Simulation summary

PbSb2O6-type SrSb₂O₆ [P3̄1m], uniaxial strain ∥ [0001]: -1%
functional: PBEsol
me*: 0.40 m0

InTe, nanosheet
functional: PBE
calculated bandgap energy: 1.2 eV

Ti₃HfSi₄ [Pm], under biaxial strain of +1% in the (001) plane
functional: PET-OMat-S (machine-learned potential)
strain energy per atom: 2.556 meV per atom
mean in-plane stress σ∥ (positive = tensile): 2.611 GPa

Fe2Co4InAl [R-3m]
functional: SCAN
net spin moment: 1.3 Bohr magnetons per atom

LuYSi₂O₇ [C2], under biaxial strain of -0.8% in the (001) plane
functional: vdW-DF2
me*: 0.51 m0

Zn₃MgO₄ [P3m1], +1% (112̄0) biaxial strain, out-of-plane dimension fixed
functional: MACE-MPA-0 (machine-learned potential)
strain energy per atom: 2.115 meV per atom
mean in-plane stress σ∥ (positive = tensile): 2.677 GPa

SnSiO₄ [Cmmm], under biaxial strain of -1.5% in the (010) plane
functional: PW91
cell volume per atom: 10 Å³ per atom

CoIrRuTa [Pmmm], under biaxial strain of -1.5% in the (100) plane
functional: PBEsol
cell volume per atom: 13 Å³ per atom

Ga₂In₂SeTe₃ [Fmm2], uniaxial strain ∥ [010]: +4.5%
functional: PBE
unit-cell parameter a: 6.678 Å
unit-cell edge length b: 12.50 Å
mass density: 5.538 g/cm^3
mean distance to the closest neighbouring atom: 2.764 Å
distance from tellurium to the closest atom in its first coordination shell: 2.681 Å
maximum distance from Te to its first-shell neighbors: 2.687 Å

MgPbS₂ [R3m]
functional: optB88-vdW
ΔEf: -1.0 eV per atom

TbH2 [Fm-3m], -2.25% biaxial strain in the (111) plane
functional: LAK
remark: not the ground state; doubtful: the cells may differ in a second way, such as a distortion that only some of them made, so their differences needn't come from the stated change
density of states within about 0.2 eV of the Fermi energy: 0.229 states/eV per atom

NiPdCoFe [Pmmm], uniaxial strain ∥ [010]: -1.5%
functional: PBE
cell volume per atom: 12 Å³ per atom